Formula & System & Functional & Remark & Result \\
\hline
vacant O site in amorphous In–Zn oxide (In:Zn = 1:3) & realization no. 4 of the 153-atom cell & HSE06 & a learned potential made the glass; not checked against measurements & long-range migration barrier from the deepest site (charge +2) 1.20 eV \\
H at an interstitial site in amorphous In-Ga-Zn oxide (In:Ga:Zn = 1:1:2 at. ratio) & realization no. 1 of the 162-atom cell & r2SCAN & a learned potential made the glass; the activation energy is too high, to judge by measurements & long-range migration barrier from the deepest site (charge +1) 1.20 eV \\
H_i in a-In-Zn-O (In:Zn = 1:1) & realization no. 1 of the 162-atom cell & r2SCAN & a learned potential made the glass; the activation energy is too high, to judge by measurements & long-range migration barrier from the deepest site (charge +1) 1.13 eV \\
H_i in a-Ga-Zn-O (Ga:Zn = 1:1) & averaged across samples & HSE06 (relaxed in HSE06) & a learned potential made the glass; the activation energy is too high, to judge by measurements & long-range migration barrier from the deepest site (charge +1) 1.30 eV \\
interstitial hydrogen in low-density amorphous InGaZnO4 (5.53 g/cm³) & realization no. 2 of the 168-atom cell & HSE06 & a learned potential made the glass; the activation energy is too high, to judge by measurements & long-range migration barrier from the deepest site (charge +1) 1.44 eV \\
H at an interstitial site in amorphous In-Ga-Zn oxide (In:Ga:Zn = 1:3:2 at. ratio) & realization no. 3 of the 168-atom cell & HSE06 (relaxed in HSE06) & a learned potential made the glass; the activation energy is too high, to judge by measurements & long-range migration barrier from the deepest site (charge +1) 1.84 eV \\
interstitial H in amorphous Ga-Zn oxide (Ga:Zn = 1:2) & 156-atom sample no. 6 & DD-PBE0 & a learned potential made the glass; the activation energy is too high, to judge by measurements; a lower path may be missing & long-range migration barrier from the deepest site (charge +1) 1.38 eV \\
missing oxygen atom in amorphous In-Ga-Zn oxide with In, Ga and Zn in the atomic ratio 1:4:1 & realization no. 7 of the 174-atom cell & DD-PBE0 & a learned potential made the glass; not checked against measurements & long-range migration barrier from the deepest site (charge +2) 1.67 eV \\
H_i in a-In-Ga-O (In:Ga = 1:2) & realization no. 8 of the 180-atom cell & DD-PBE0 & a learned potential made the glass; the activation energy is too high, to judge by measurements & long-range migration barrier from the deepest site (charge +1) 1.82 eV \\
interstitial H in amorphous In-Ga-Zn oxide (In:Ga:Zn = 10:1:1) & 177-atom sample no. 7 & HISS & a learned potential made the glass; the activation energy is too high, to judge by measurements & long-range migration barrier from the deepest site (charge +1) 1.69 eV \\
H at an interstitial site in amorphous In-Ga-Zn oxide (In:Ga:Zn = 2:2:1 at. ratio) & realization no. 8 of the 168-atom cell & HSE06 (relaxed in HSE06) & a learned potential made the glass; the activation energy is too high, to judge by measurements & long-range migration barrier from the deepest site (charge +1) 1.27 eV \\
missing oxygen atom in amorphous In-Ga-Zn oxide with In, Ga and Zn in the atomic ratio 4:1:1 & realization no. 5 of the 174-atom cell & DD-PBE0 & a learned potential made the glass; not checked against measurements; the highest saddle's energy is only estimated; a lower path may be missing & long-range migration barrier from the deepest site (charge +2) 1.66 eV \\